| compound | case | method | remark | O K-edge XANES onset energy at σ = 0.25 Mb [eV] | center of mass of the O K-edge XAS spectrum between 528 and 548 eV [eV] | O K-edge NEXAFS peak position (1st of 2) [eV] | energy of the 2nd of 2 peaks in the O K-edge XANES [eV] |
|---|---|---|---|---|---|---|---|
| low-density a-InGaZnO4 model with ρ = 4.75 g·cm⁻³ | O atom (neighbours Ga at 1.81 Å (which has 4 O), In at 2.04 Å (4 O), Zn at 2.40 Å (5 O); 3.43 Å from the defect) at an O vacancy (charge 0; the missing O was bonded to 1 In and 2 Zn; nearest metals In at 2.0 Å, Zn at 2.2 Å, Zn at 2.6 Å, Ga at 3.1 Å and Ga at 3.3 Å), 1 eV smearing, energy calibration from the experimental ZnO peak position | r2SCAN with half a core hole | such values missed their lab check; a learned potential made the glass; includes a lasting rearrangement of the glass | 530.88 | 538.31 | 532.5 | 535.5 |